Calculated properties

A defect pair of substitutional nitrogen on the carbon site and a vacancy on the carbon sublattice (N_{C}–V_{C}) in 4H-SiC [#186] (on the hexagonal site of C and the quasi-cubic site of C, net spin 1 μB at charge 0 and 0 μB at charge -1) was studied in HISS (remark: this method missed its lab check), where its transition level above valence band (0/-1) equals 2.43 eV and its transition level below conduction band (0/-1) equals 1.25 eV.
Within HSE06, C on O's site in α-Ga2O3 [R-3c] (remark: an unsure finite-size correction; the host's gap may be too narrow) is found to have a transition level above valence band (+6/+4) of 2.19 eV and a transition level below conduction band (+6/+4) of 2.45 eV.
Within HSE06, magnesium at an interstitial site (Mgᵢ) in ordered In₀.₂₅Al₀.₇₅P [#215] (an ordered alloy) (remark: a lower state may be missing; a less sure level; may be too deep; a charge may not be stable; the host's gap may be too narrow; the guest may have taken a host atom's site; this method missed its lab check) is found to have a transition level above valence band (+1/0) of 2.14 eV and a transition level below conduction band (+1/0) of 0.26 eV.
Within r2SCAN with HSE06 band edges + a hydrogenic model with r2SCAN's band mass, Y on Zn's site in MgZnO2 [Pmc21] (an ordered alloy) (remark: the host's gap may be too narrow; this method missed its lab check) is found to have a transition level above valence band (+1/0) of 3.78 eV and a transition level below conduction band (+1/0) of 0.08 eV.
Be on Al's site next to Zn on Al's site in wurtzite AlN [P63mc] (in its lowest form at each charge) was studied in DD-r2SCAN (remark: the spin is unsure; not checked against measurements), where its transition level above valence band (0/-1) equals 1.36 eV, its pressure coefficient of the transition level's height above the valence band (0/-1) equals -14 meV/GPa and its pressure coefficient of the transition level's depth below the conduction band (0/-1) equals 58 meV/GPa.
Substitutional vanadium on the arsenic site in monoclinic As₂Se₃ [#14] (on the 4e site with 3 Se neighbours at a mean 2.42 Å) was studied in DD-RSH-CAM (remark: less sure for a partly filled d or f shell; this method missed its lab check), where its transition level above valence band (+1/0) equals 0.18 eV, its transition level below conduction band (+1/0) equals 1.98 eV, its transition level above valence band (0/-1) equals 1.07 eV and its transition level below conduction band (0/-1) equals 1.09 eV.
Substitutional platinum on the germanium site (Pt_{Ge}) in alpha-quartz GeO₂ was studied in HSE06 (remark: spin-orbit coupling matters here, and is left out; less sure for a partly filled d or f shell; the carriers may be the host's own; a charge may not be stable; the host's gap may be too narrow), where its transition level above valence band (+3/+2) equals 0.61 eV and its transition level below conduction band (+3/+2) equals 4.98 eV.
Mn on Ti's site in tetragonal SrTiO3 [I4/mcm] (net spin 3 μB at charge 0 and 4 μB at charge -1) was studied in HISS (remark: depends on the cell's size; may include a distortion of the host itself; this method missed its lab check), where its transition level above valence band (0/-1) equals 2.22 eV and its transition level below conduction band (0/-1) equals 1.84 eV.
Within r2SCAN+rVV10 with HSE06 band edges, nitrogen at an interstitial site (Nᵢ) in 1T-HfS₂ [#164] (remark: a lower state may be missing; a charge may not be stable) is found to have a transition level above valence band (+1/0) of 0.21 eV, a transition level below conduction band (+1/0) of 1.64 eV, a transition level above valence band (0/-1) of 0.38 eV and a transition level below conduction band (0/-1) of 1.47 eV.
A defect pair of substitutional lithium on the zinc site and substitutional sulfur on the oxygen site (Li_{Zn}–S_{O}) in zincite (ZnO) (in its lowest form at each charge) was studied in DD-r2SCAN (remark: its two charges lie on unlike sites or axes; not checked against measurements), where its transition level above valence band (+1/-1) equals 1.29 eV, its pressure coefficient of the transition level's height above the valence band (+1/-1) equals -10 meV/GPa and its pressure coefficient of the transition level's depth below the conduction band (+1/-1) equals 25 meV/GPa.
Within DD-PBE0 on r2SCAN geometries, an extra Ag atom in amorphous HfO2 (mean over cells' lowest sites) (remark: not checked against measurements; a learned potential made the glass; charge or spin leaves the guest in some cells) is found to have a transition level above valence band (+2/+1) of 1.07 eV.
Within DD-RSH-CAM, Ta on Zn's site in Zn2SnO4 [P4122] (on the 4a site with 6 O neighbours at a mean 2.13 Å) (remark: a lower state may be missing; spin-orbit coupling matters here, and is left out; less sure for a partly filled d or f shell; the host's gap may be too wide) is found to have a transition level above valence band (+3/+2) of 4.12 eV and a transition level below conduction band (+3/+2) of 0.66 eV.
P substituting for O in free-standing monolayer BiOCl was studied in r2SCAN+rVV10 (remark: one charge is never the lowest in HSE06 (negative U); such values missed their lab check), where its transition level above valence band (+1/0) equals 2.55 eV, its transition level below conduction band (+1/0) equals 0.64 eV, its transition level relative to the vacuum level (+1/0) equals -5.16 eV, its transition level above valence band (0/-1) equals 1.23 eV, its transition level below conduction band (0/-1) equals 1.96 eV and its transition level relative to the vacuum level (0/-1) equals -6.48 eV.
A defect pair of substitutional fluorine on the oxygen site and substitutional lanthanum on the hafnium site (F_{O}–La_{Hf}) in monoclinic HfO₂ (in its lowest form at each charge) was studied in HSE06 (remark: its two charges lie on unlike sites or axes; not checked against measurements), where its transition level above valence band (0/-2) equals 5.59 eV, its pressure coefficient of the transition level's height above the valence band (0/-2) equals -1 meV/GPa and its pressure coefficient of the transition level's depth below the conduction band (0/-2) equals 1 meV/GPa.
Ge on Zr's site in ZrSiO4 [I41/amd] was studied in HSE06 (remark: the carriers may be the host's own; a charge may not be stable; the host's gap may be too narrow), where its transition level above valence band (+2/0) equals 0.69 eV and its transition level below conduction band (+2/0) equals 5.77 eV.
Within dielectric-dependent range-separated hybrid r2SCAN, a vacancy of Mo beside O on Se's site in free-standing monolayer 2H-MoSe2 (remark: such values missed their lab check) is found to have a transition level above valence band (+1/0) of 0.42 eV, a transition level below conduction band (+1/0) of 2.02 eV, a transition level relative to the vacuum level (+1/0) of -5.57 eV, a transition level above valence band (0/-1) of 1.25 eV, a transition level below conduction band (0/-1) of 1.19 eV and a transition level relative to the vacuum level (0/-1) of -4.74 eV.
Within HSE06, a defect pair of carbon at a substitutional site and carbon at a substitutional site (C_{Ge}–C_{Ge}) in diamond-cubic Ge [#227] (net spin 0 μB at charge 0 and 1 μB at charge -1) (remark: the pair isn't bound at some charges) is found to have a transition level above valence band (0/-1) of 0.59 eV and a transition level below conduction band (0/-1) of 0.20 eV.
Within r2SCAN, tantalum at an interstitial site (Taᵢ) in beta-Si₃N₄ (net spin 2 μB at charge +1 and 1 μB at charge 0) (remark: this method missed its lab check) is found to have a transition level above valence band (+1/0) of 3.03 eV and a transition level below conduction band (+1/0) of 1.96 eV.
Within HISS, a vacancy on the scandium sublattice (V_{Sc}) in cubic Sc₂O₃ (on the Sc site with 6 O neighbours at a mean 2.12 Å, net spin 1 μB at charge +2 and 0 μB at charge +1) (remark: the same atoms are lower as another defect; the spin is unsure; may be a broken-symmetry spin state; this method missed its lab check) is found to have a transition level above valence band (+2/+1) of 1.27 eV and a transition level below conduction band (+2/+1) of 5.38 eV.
A defect pair of substitutional nitrogen on the oxygen site and substitutional zinc on the tin site (N_{O}–Zn_{Sn}) in rutile SnO₂ (in its lowest form at each charge) was studied in HSE06 (remark: not checked against measurements), where its transition level above valence band (+3/+2) equals 1.68 eV, its pressure coefficient of the transition level's height above the valence band (+3/+2) equals -14 meV/GPa and its pressure coefficient of the transition level's depth below the conduction band (+3/+2) equals 69 meV/GPa.
interstitial Ir in amorphous MgAl₂O₄ (mean over cells' lowest sites) was studied in r2SCAN+rVV10 on r2SCAN geometries (remark: not checked against measurements; a learned potential made the glass), where its transition level above valence band (+3/+2) equals 1.11 eV, its transition level above valence band (+2/+1) equals 1.18 eV, its transition level above valence band (+1/0) equals 2.55 eV and its transition level above valence band (0/-1) equals 2.59 eV.
Within DD-r2SCAN, substitutional nitrogen on the sulfur site (N_{S}) in zinc-blende ZnS (net spin 1 μB at charge 0 and 0 μB at charge -1) is found to have a transition level above valence band (0/-1) of 0.57 eV and a transition level below conduction band (0/-1) of 3.37 eV.
Within HSE06 + a hydrogenic model with r2SCAN's band mass, substitutional boron on the magnesium site (B_{Mg}) in ordered Mg₀.₂₅Zn₀.₇₅Se [#215] (an ordered alloy) (remark: the host's gap may be too narrow; this method missed its lab check) is found to have a transition level above valence band (+1/0) of 2.61 eV and a transition level below conduction band (+1/0) of 0.03 eV.
Within r2SCAN+rVV10 with HSE06 band edges, argon at an interstitial site (Arᵢ) in α-MoO₃ (remark: a lower state may be missing; the carriers may be the host's own; the host's gap is unsure; the carriers probably lie mostly on the host's atoms) is found to have a transition level above valence band (+2/0) of 1.49 eV and a transition level below conduction band (+2/0) of 1.76 eV.
C on an outer site of N in free-standing monolayer MoSi2N4 was studied in r2SCAN+rVV10 (remark: a shallow level, mostly set by the cell's size; depends on the cell's size; such values missed their lab check), where its transition level above valence band (0/-1) equals 0.39 eV, its transition level below conduction band (0/-1) equals 1.51 eV and its transition level relative to the vacuum level (0/-1) equals -5.08 eV.
Within HSE06, a defect pair of substitutional lanthanum on the hafnium site and substitutional nitrogen on the oxygen site (La_{Hf}–N_{O}) in ordered Hf₀.₅Zr₀.₅O₂ [#7] (an ordered alloy, in its lowest form at each charge) (remark: not checked against measurements) is found to have a transition level above valence band (+2/0) of 1.94 eV, a pressure coefficient of the transition level's height above the valence band (+2/0) of -10 meV/GPa and a pressure coefficient of the transition level's depth below the conduction band (+2/0) of 21 meV/GPa.
Substitutional germanium on the phosphorus site (Ge_{P}) in zinc-blende GaP (net spin 1 μB at charge 0 and 0 μB at charge -1) was studied in r2SCAN (remark: depends on the cell's size; this method missed its lab check), where its transition level above valence band (0/-1) equals 0.15 eV and its transition level below conduction band (0/-1) equals 1.70 eV. As measured, GaP (F-43m) has a defect level above the valence band of 0.265 eV (for Ge, acceptor) and a defect level above the valence band of 257 meV (for Ge, acceptor).
Within HSE06, sodium at an interstitial site (Naᵢ) in body-centered tetragonal NbO₂ [#88] (remark: a lower state may be missing; this method missed its lab check) is found to have a transition level above valence band (+1/0) of 1.22 eV and a transition level below conduction band (+1/0) of 0.28 eV.
Within HSE06, interstitial Mo in tetragonal PbTiO3 [P4mm] (remark: a lower state may be missing; less sure for a partly filled d or f shell; a charge may not be stable; the host's gap is unsure; this method missed its lab check) is found to have a transition level above valence band (+2/+1) of 2.18 eV, a transition level below conduction band (+2/+1) of 0.94 eV, a transition level above valence band (+1/0) of 2.42 eV and a transition level below conduction band (+1/0) of 0.70 eV.
Substitutional manganese on the zinc site (Mn_{Zn}) in ordered Mg₀.₅Zn₀.₅Se [#115] (an ordered alloy) was studied in r2SCAN+rVV10 with HSE06 band edges (remark: not converged with the cell's size; less sure for a partly filled d or f shell; the host's gap may be too narrow; this method missed its lab check), where its transition level above valence band (+1/0) equals 0.18 eV and its transition level below conduction band (+1/0) equals 2.76 eV.
Interstitial boron (Bᵢ) in BN [#216] (net spin 1 μB at charge 0 and 0 μB at charge -1) was studied in HSE06, where its transition level above valence band (0/-1) equals 4.47 eV and its transition level below conduction band (0/-1) equals 1.32 eV.
Within G0W0@r2SCAN + r2SCAN relaxation energies, substitutional lithium on the aluminum site (Li_{Al}) in YAl₃N₄ [#8] (an ordered alloy, on the 2a site with 4 N neighbours at a mean 1.95 Å) (remark: the host's gap may be too narrow; not converged with the cell's size; not checked against measurements) is found to have a transition level above valence band (0/-2) of 1.77 eV.